First-principles data

## SnS2 (space group P63/mmc, #194)
HSE06+BSE results
median photon energy hν for optical transitions: 4.860 eV

## Ag3In (space group I4/mmm, #139), +1.6% axial strain along [001] at fixed cross-section
BLYP results
DOS near EF (about ±0.2 eV): 0.315 states/eV per atom
mean carrier speed at the Fermi energy: 11.64 10⁵ m/s
E_strained − E_unstrained: 1.192 meV atom⁻¹
σ_uniaxial (tensile > 0): 1.076 GPa